Formula & Symmetry & System & Theory & Result \\
\hline
orthorhombic Au$_{10}$CrTi & Pmmm & SL with (m, n) = (1, 1) & r2SCAN meta-GGA & mean Ti–neighbor distance (12 nearest neighbors) 2.880 angstrom \\
Hf3Ti3Al2 & P21/m & 2 + 2 superlattice & r2SCAN meta-GGA & mean Ti–neighbor distance (12 nearest neighbors) 2.949 angstrom; mean Hf–neighbor distance (12 nearest neighbors) 3.006 angstrom \\